Mg5ZnO6 [P-4m2, no. 115] / DD-r2SCANH / theoretical direct gap E_g,dir 5.952 eV
Sr2MnO3 [Immm, no. 71], +1% strain along [010], no Poisson relaxation / HSE06 / theoretical band gap 0.00 eV
LuRu3B [Pm-3m, no. 221] / PBEsol+DMFT / theoretical band gap 0.00 eV
Ga2Al2BAs5 [R3m, no. 160] / GGA-PBEsol / frequency of the lowest Γ-point optical mode (negative values denote imaginary frequencies) 43.90 cm⁻¹
Sc3GeTe2 [P-3m1, no. 164] / PET-OMAD-S (machine-learned potential) / frequency of the lowest Γ-point optical mode (negative values denote imaginary frequencies) 98.42 cm⁻¹
Cs3Na3H4F2 [Amm2, no. 38] / vdW-DF2 (remark: doubtful: the cell and its end members may not have kept one structure) / mixing enthalpy with respect to I4/mmm Cs3H2F and I4/mmm Na3H2F 142.5 meV/atom
AlBP2 [P-4m2, no. 115] / r²SCAN (remark: without LO-TO splitting) / highest phonon wavenumber at q = 0 (without LO–TO splitting) 702 cm⁻¹
ScVO4 [Cmcm, no. 63] / GGA-PBEsol / v_t (polycrystal) 3.689 km s⁻¹ / Debye characteristic temperature from elastic data 520.3 K
MgZrCo [Cmcm, no. 63] / GGA-PBEsol / density of states within about 0.2 eV of the Fermi energy 0.701 states/eV per atom / shear modulus (VRH average) 36.12 GPa / modulus of elasticity (Hill average) 93.36 GPa / ν_H 0.292 / aggregate compressional wave velocity V_P 4.793 km s⁻¹ / v_t (polycrystal) 2.597 km s⁻¹
ZrMo2O8 [Pmn21], +2% uniaxial strain along [001], other dimensions held / r²SCAN / frequency of the lowest Γ-point optical mode (negative values denote imaginary frequencies) 38.07 cm⁻¹ / mean electronic dielectric constant ε_∞ 3.412 / mean long-wavelength refractive index 1.847
ZnS [P63mc], +2% biaxial strain in the (0001) plane / r2SCAN+D3(BJ) / strain energy 7.728 meV/atom / mean in-plane stress σ_∥ (positive = tensile) 3.134 GPa
Ba2YLuO5 [P1, no. 1] / LDA / theoretical band gap 2.36 eV
Y2HfIn3 [P4/mmm, no. 123] / GGA-PBEsol / theoretical band gap 0.00 eV
Lu4Cu4O4SSe3 [P4mm, no. 99] / GGA-PBEsol / frequency of the lowest Γ-point optical mode (negative values denote imaginary frequencies) 45.78 cm⁻¹
Rb2SnBrI3 [Immm, no. 71] / LDA (remark: doubtful: it includes the strain energy of another functional's geometry) / enthalpy of formation -1.38 eV atom⁻¹
Pt2CdZn [Pmmm, no. 47] / HSEsol+SOC / theoretical band gap 0.00 eV